Formula & Functional & Remark & Result \\
\hline
a-Nb$_{0.38}$Zr$_{0.33}$Ti$_{0.29}$O$_{x}$ & r²SCAN+rVV10 & a learned potential made the glass & density 4.661 g cm⁻³; Young's modulus 111 GPa; average coordination number of the cations 6.04; avg. bond length 2.027 Å; formation energy -3.22 eV/atom \\
a-Te$_{0.55}$Ge$_{0.25}$Sb$_{0.2}$ & r²SCAN+rVV10 & a learned potential made the glass & density 5.634 g cm⁻³; Young's modulus 23.3 GPa; mean coordination number 2.83; avg. bond length 2.781 Å; formation energy 0.0362 eV/atom \\
a-Si$_{0.5}$B$_{0.39}$Mg$_{0.11}$O$_{x}$ & r²SCAN+rVV10 & a learned potential made the glass & density 2.128 g cm⁻³; Young's modulus 47.6 GPa; average coordination number of the cations 3.67; avg. bond length 1.593 Å; formation energy -2.79 eV/atom \\
a-Si$_{0.77}$Y$_{0.18}$B$_{0.05}$O$_{x}$ & r²SCAN+rVV10 & a learned potential made the glass & density 2.814 g cm⁻³; Young's modulus 63.6 GPa; average coordination number of the cations 4.29; avg. bond length 1.778 Å; formation energy -3.07 eV/atom \\
Fe$_{0.63}$Co$_{0.27}$Hf$_{0.05}$Ta$_{0.05}$ metallic glass & r²SCAN & a learned potential made the glass & density 9.221 g cm⁻³; mean coordination number 12.8; avg. bond length 2.618 Å; formation energy 0.0455 eV/atom \\
a-S$_{0.51}$As$_{0.22}$In$_{0.17}$Se$_{0.1}$ & r²SCAN+rVV10 & a learned potential made the glass & density 3.903 g cm⁻³; Young's modulus 24.5 GPa; mean coordination number 3.04; avg. bond length 2.471 Å; formation energy -0.278 eV/atom \\
amorphous Ga28Te66Se6 & r²SCAN+rVV10 & a learned potential made the glass & density 5.374 g cm⁻³; Young's modulus 23.6 GPa; mean coordination number 2.94; avg. bond length 2.685 Å; formation energy -0.205 eV/atom \\
a-Te$_{0.4}$As$_{0.36}$Se$_{0.24}$ & r²SCAN+rVV10 & a learned potential made the glass & density 5.056 g cm⁻³; Young's modulus 15.5 GPa; mean coordination number 2.41; avg. bond length 2.578 Å; formation energy 0.0618 eV/atom \\
a-Se$_{0.51}$Sb$_{0.49}$ & r²SCAN+rVV10 & a learned potential made the glass & density 5.405 g cm⁻³; Young's modulus 21.3 GPa; mean coordination number 2.64; avg. bond length 2.699 Å; formation energy -0.132 eV/atom \\
Ni$_{0.79}$Zr$_{0.21}$ metallic glass & r²SCAN & a learned potential made the glass & density 8.528 g cm⁻³; mean coordination number 12.1; avg. bond length 2.603 Å; formation energy -0.239 eV/atom \\
amorphous Hf70Al24Ti6 oxide & r²SCAN+rVV10 & a learned potential made the glass & density 7.998 g cm⁻³; Young's modulus 150 GPa; average coordination number of the cations 5.99; avg. bond length 2.047 Å; formation energy -3.59 eV/atom \\
amorphous Hf50Ge27Nb16Si7 oxide & r²SCAN+rVV10 & a learned potential made the glass & density 6.486 g cm⁻³; Young's modulus 91.8 GPa; average coordination number of the cations 5.48; avg. bond length 1.987 Å; formation energy -2.97 eV/atom \\
Fe$_{0.64}$Y$_{0.2}$Co$_{0.16}$ metallic glass & r²SCAN & a learned potential made the glass & density 6.708 g cm⁻³; mean coordination number 12.1; avg. bond length 2.775 Å; formation energy 0.0741 eV/atom \\
a-Ta$_{0.52}$Ga$_{0.25}$Pb$_{0.23}$O$_{x}$ & r²SCAN+rVV10 & a learned potential made the glass & density 7.279 g cm⁻³; Young's modulus 61.6 GPa; average coordination number of the cations 5.35; avg. bond length 2.094 Å; formation energy -2.54 eV/atom \\
Fe$_{0.66}$B$_{0.18}$Zr$_{0.16}$ metallic glass & r²SCAN & a learned potential made the glass & density 7.160 g cm⁻³; mean coordination number 11.9; avg. bond length 2.587 Å; formation energy -0.0200 eV/atom \\
Fe$_{0.56}$B$_{0.33}$Ta$_{0.11}$ metallic glass & r²SCAN & a learned potential made the glass & density 8.862 g cm⁻³; mean coordination number 11.7; avg. bond length 2.434 Å; formation energy -0.0678 eV/atom \\
amorphous Hf50Mg37Ti13 oxide & r²SCAN+rVV10 & a learned potential made the glass & density 7.009 g cm⁻³; Young's modulus 143 GPa; average coordination number of the cations 5.79; avg. bond length 2.059 Å; formation energy -3.45 eV/atom \\
amorphous boron silicon aluminum oxynitride (B$_{0.38}$Si$_{0.34}$Al$_{0.28}$O$_{0.767}$N$_{0.602}$) & r²SCAN+rVV10 & a learned potential made the glass & density 2.568 g cm⁻³; Young's modulus 125 GPa; average coordination number of the cations 3.68; avg. bond length 1.659 Å; formation energy -1.99 eV/atom \\
amorphous silicon zirconium calcium aluminum oxynitride (Si$_{0.64}$Zr$_{0.17}$Ca$_{0.1}$Al$_{0.09}$O$_{1.172}$N$_{0.456}$) & r²SCAN+rVV10 & a learned potential made the glass & density 3.120 g cm⁻³; Young's modulus 105 GPa; average coordination number of the cations 4.52; avg. bond length 1.884 Å; formation energy -2.55 eV/atom \\
amorphous germanium-tellurium (20 at.% Ge and 80 at.% Te) & r²SCAN+rVV10 & a learned potential made the glass & density 5.435 g cm⁻³; Young's modulus 19.1 GPa; mean coordination number 2.53; avg. bond length 2.721 Å; formation energy 0.0788 eV/atom \\
a-Se$_{0.64}$Ge$_{0.22}$Te$_{0.14}$ & r²SCAN+rVV10 & a learned potential made the glass & density 4.418 g cm⁻³; Young's modulus 14.4 GPa; mean coordination number 2.45; avg. bond length 2.425 Å; formation energy -0.113 eV/atom \\
a-Si$_{0.5}$Al$_{0.28}$Mg$_{0.13}$Ti$_{0.09}$O$_{x}$ & r²SCAN+rVV10 & a learned potential made the glass & density 2.660 g cm⁻³; Young's modulus 84.3 GPa; average coordination number of the cations 4.26; avg. bond length 1.756 Å; formation energy -3.04 eV/atom \\
amorphous B70Mg22Zr8 oxide & r²SCAN+rVV10 & a learned potential made the glass & density 2.550 g cm⁻³; Young's modulus 62.4 GPa; average coordination number of the cations 3.81; avg. bond length 1.675 Å; formation energy -2.72 eV/atom \\
amorphous zirconium silicon hafnium oxynitride (Zr$_{0.64}$Si$_{0.2}$Hf$_{0.16}$O$_{1.581}$N$_{0.279}$) & r²SCAN+rVV10 & a learned potential made the glass & density 5.585 g cm⁻³; Young's modulus 137 GPa; average coordination number of the cations 5.92; avg. bond length 2.077 Å; formation energy -3.20 eV/atom \\
a-La$_{0.73}$Hf$_{0.27}$O$_{x}$ & r²SCAN+rVV10 & a learned potential made the glass & density 6.958 g cm⁻³; Young's modulus 91.3 GPa; average coordination number of the cations 6.44; avg. bond length 2.377 Å; formation energy -3.72 eV/atom \\
amorphous aluminum silicon calcium oxynitride (Al$_{0.5}$Si$_{0.36}$Ca$_{0.14}$O$_{1.469}$N$_{0.094}$) & r²SCAN+rVV10 & a learned potential made the glass & density 2.848 g cm⁻³; Young's modulus 106 GPa; average coordination number of the cations 4.52; avg. bond length 1.874 Å; formation energy -3.03 eV/atom \\
a-Ta$_{0.58}$Zr$_{0.42}$O$_{x}$ & r²SCAN+rVV10 & a learned potential made the glass & density 6.959 g cm⁻³; Young's modulus 111 GPa; average coordination number of the cations 6.04; avg. bond length 2.038 Å; formation energy -3.26 eV/atom \\
a-Si$_{0.67}$Mg$_{0.2}$Al$_{0.13}$O$_{x}$ & r²SCAN+rVV10 & a learned potential made the glass & density 2.416 g cm⁻³; Young's modulus 77.5 GPa; average coordination number of the cations 4.09; avg. bond length 1.732 Å; formation energy -2.99 eV/atom \\
amorphous hafnium lanthanum oxynitride (Hf$_{0.54}$La$_{0.46}$O$_{1.018}$N$_{0.501}$) & r²SCAN+rVV10 & a learned potential made the glass & density 7.803 g cm⁻³; Young's modulus 100 GPa; average coordination number of the cations 5.92; avg. bond length 2.297 Å; formation energy -3.00 eV/atom \\
a-Sb$_{0.6}$Te$_{0.29}$S$_{0.11}$ & r²SCAN+rVV10 & a learned potential made the glass & density 5.733 g cm⁻³; Young's modulus 25.4 GPa; mean coordination number 2.76; avg. bond length 2.838 Å; formation energy 0.0173 eV/atom \\
a-In$_{0.53}$Zn$_{0.36}$Mg$_{0.11}$O$_{x}$ & r²SCAN+rVV10 & a learned potential made the glass & density 6.245 g cm⁻³; Young's modulus 111 GPa; average coordination number of the cations 5.00; avg. bond length 2.095 Å; formation energy -1.80 eV/atom \\
a-Se$_{0.71}$S$_{0.21}$Sn$_{0.08}$ & r²SCAN+rVV10 & a learned potential made the glass & density 3.959 g cm⁻³; Young's modulus 12.0 GPa; mean coordination number 2.17; avg. bond length 2.369 Å; formation energy 0.0180 eV/atom \\